Simulation summary

| Formula | Symmetry | Method | Remark | Result |
|---|---|---|---|---|
| RaHfO$_3$ | Pm$\bar{3}$m | DFT-r2SCAN | - | energy given off on taking up solid Si 0.00 eV per Si atom; mass that the first step takes up as Si 0.0 % |
| ordered Hf$_{0.5}$Zr$_{0.5}$O$_2$ | P$\bar{4}$m2 | DFT-r2SCAN | the crystal is unstable | energy given off on taking up solid Si 0.13 eV per Si atom |